Simulation summary

According to LC-ωPBE, Ga6As3P2Sb (space group Cm, no. 8) has a computed lowest direct band-gap energy E_dir of 5.343 eV and a median optical excitation energy of 8.639 eV.